{"compound": "Au3NbS3Se", "space_group": "R3m", "method": "DFT (PBEsol)", "hole mass (harmonic mean over directions) [m_e]": 0.463}